First-principles data

formula & case & method & remark & spacing of the (q/q−1) and (q+1/q) charge transition levels, U_eff = ε(q/q−1) − ε(q+1/q), at q = +1 [eV] & spacing of the (q/q−1) and (q+1/q) charge transition levels, U_eff = ε(q/q−1) − ε(q+1/q), at q = 0 [eV] & spacing of the (q/q−1) and (q+1/q) charge transition levels, U_eff = ε(q/q−1) − ε(q+1/q), at q = -1 [eV] \\
\hline
Si vacancy near the interface of pseudomorphic Si0.5Ge0.5 on Si(001) & 2.0 Å into the Si from interface 1, at a site bonded to 4 Si & TASK & one site in one model; a nearby site is lower; a lower state of another sort isn't counted; the same calculation in HSE06 missed its lab check & -0.01 & 0.67 & -0.03 \\